compound, symmetry, system, method, result
RuAgZnSn, F-43m, on the lattice of RuRhZnSn, DFT (r2SCAN), electronic DOS in a window of about ±0.2 eV centered on the Fermi energy 0.483 states/eV per atom; mean magnitude of the group velocity on the Fermi surface 6.501 10⁵ m/s
AlMnCr, I4mm, -, TM, cell volume per atom 11.7 Å^3/atom
Na2RbKSe2, P4mm, -, DFT (PBEsol), electron effective mass 0.24 m_e
AlCu4Ti, Cmmm, -, DFT (PBEsol), bulk modulus B 156 GPa